DFT results

PBE0-D3(BJ)//ωB97X-D3(BJ) predicts that the appearance of Mn⁺ from gas-phase MnS under electron impact (co-products: S + 2 e⁻) (remark: not checked against measurements) has a thermodynamic threshold (T = 0 K) of 10.35 eV. ωB97M-V//ωB97X-D3(BJ) predicts that OAc⁻ formation from Ni(OAc)2 by gas-phase DEA with loss of neutral Ni(OAc) (remark: not checked against measurements; a ground state's spin is unsure) has a thermodynamic threshold (T = 0 K) of 0.98 eV. ωB97M-V//ωB97X-D3(BJ) predicts that the gas-phase dissociative electron attachment e⁻ + As(NMe2)3 → As(NMe2)2 + NMe2⁻ (remark: not checked against measurements) has a thermodynamic threshold (T = 0 K) of 1.97 eV. r²SCAN-D4//ωB97X-D3(BJ) gives the gas-phase ion-pair formation e⁻ + InMe2(NMe3) → InMe2⁻ + NMe3⁺ + e⁻ (remark: not checked against measurements) a thermodynamic threshold (T = 0 K) of 6.98 eV. ωB97M-V//ωB97X-D3(BJ) predicts that the reaction NbO2Br(g) + e⁻ → NbO2⁺(g) + Br⁻(g) + e⁻ (remark: not checked against measurements) has a thermodynamic threshold (T = 0 K) of 8.59 eV. r²SCAN-D4//ωB97X-D3(BJ) gives the gas-phase dissociative electron attachment e⁻ + SnMeF → SnF + CH3⁻ (remark: not checked against measurements) a thermodynamic threshold (T = 0 K) of 2.36 eV. ωB97M-V//ωB97X-D3(BJ) gives the gas-phase dissociative ionization e⁻ + AsEt3 → AsEt2⁺ + C2H5 + 2 e⁻ (remark: not checked against measurements) a thermodynamic threshold (T = 0 K) of 9.98 eV. B2GP-PLYP-D3(BJ)//ωB97X-D3(BJ) predicts that the gas-phase ion-pair formation e⁻ + PtO → Pt⁺ + O⁻ + e⁻ (remark: not checked against measurements; includes a large, rough spin-orbit shift) has a thermodynamic threshold (T = 0 K) of 11.62 eV. B2GP-PLYP-D3(BJ)//ωB97X-D3(BJ) predicts that the dissociation of an isolated NbO(NH2)2 molecule into Nb(NH2)2 and O⁻ upon capture of a free electron (remark: not checked against measurements) has a thermodynamic threshold (T = 0 K) of 6.64 eV. CCSD(T)//ωB97X-D3(BJ) gives the gas-phase dissociative ionization e⁻ + Cu(OMe)2 → Cu(OMe)⁺ + OCH3 + 2 e⁻ (remark: not checked against measurements) a thermodynamic threshold (T = 0 K) of 11.01 eV. CCSD(T)//ωB97X-D3(BJ) gives the gas-phase dissociative ionization e⁻ + ZnMe(SiH3) → ZnMe + SiH3⁺ + 2 e⁻ (remark: not checked against measurements) a thermodynamic threshold (T = 0 K) of 11.12 eV. PBE0-D3(BJ)//ωB97X-D3(BJ) predicts that the gas-phase dissociative electron attachment e⁻ + MoCl5 → MoCl4 + Cl⁻ (remark: not checked against measurements) has a thermodynamic threshold (T = 0 K) of -1.67 eV. B2GP-PLYP-D3(BJ)//ωB97X-D3(BJ) predicts that the gas-phase dissociative electron attachment e⁻ + Mo(NH2)4 → Mo(NH2)3⁻ + NH2 (remark: not checked against measurements; spin-contaminated) has a thermodynamic threshold (T = 0 K) of 2.89 eV. B2GP-PLYP-D3(BJ)//ωB97X-D3(BJ) predicts that the electron-induced cleavage of a free ZrF4(PH3) molecule into neutral ZrF4, the PH3⁺ fragment ion and 2 outgoing electrons (remark: not checked against measurements) has a thermodynamic threshold (T = 0 K) of 10.15 eV. r²SCAN-D4//ωB97X-D3(BJ) gives the gas-phase ion-pair formation e⁻ + RuF3(OH) → RuF2(OH)⁺ + F⁻ + e⁻ (remark: not checked against measurements; a ground state's spin is unsure) a thermodynamic threshold (T = 0 K) of 10.09 eV. r²SCAN-D4//ωB97X-D3(BJ) gives the gas-phase dissociative electron attachment e⁻ + TiI → Ti⁻ + I (remark: not checked against measurements; includes a large, rough spin-orbit shift) a thermodynamic threshold (T = 0 K) of 2.92 eV.